r2SCAN predicts that a Pb-on-Al substitution in BiAlS2 (C2/m, no. 12) (1-in-8 replacement) has an a of 6.173 Å, a lattice parameter b of 3.578 Å, a unit cell dimension c of 8.522 Å, an average of the 6 shortest interatomic distances from the doping site of 2.692 Å and a relative change in volume per atom of 3.497 %. HSE06 gives a (101)-oriented surface of Th2Ge (I4/mcm, no. 140) (4.6 Å thick film) a calculated band gap E_g of 0.0 eV. MS-B86bl gives the (010) surface of InAl4As3Sb2 (Cm) (6.3 Å film) (remark: doubtful: it includes the strain energy of another functional's geometry) a surface energy per unit area of 0.6 J m⁻². HSE06 predicts that a (100)-oriented surface of MoYO3 (Pnma, no. 62) (8.8 Å thick film) (remark: not the ground state) has a net magnetization of 0.6 μB per atom. PBEsol predicts that a (11-20)-oriented surface of SnInSb (P63mc, no. 186) (4.2 Å thick film) (remark: doubtful) has an electronic DOS in a window of about ±0.2 eV centered on the Fermi energy of 0.447 states/eV per atom. HSE06 predicts that a (110)-oriented surface of InTiHf3 (Cmcm, no. 63) (8.1 Å thick film) has a workfunction of 3.8 eV. PBEsol gives a neutral Ge-on-Si antisite (site 3 of 7) in Sn4Ge5Si7 (Cm) (32-atom cell) an electronic DOS in a window of about ±0.4 eV centered on the Fermi energy of 0.093 states/eV per atom. HSE06 predicts that Ti6O11Cl (Cm, no. 8) (close dopant pair) (remark: doubtful: the moment doesn't fit the electron count, so bands are partly filled on this k-mesh) has a calculated largest energy gap near the Fermi level of 1.896 eV, a calculated energy gap between occupied and unoccupied states of 0.000 eV, a total spin magnetic moment of the cell of 1.25 Bohr magnetons and a largest local magnetic moment (spin contribution) of 0.303 Bohr magnetons.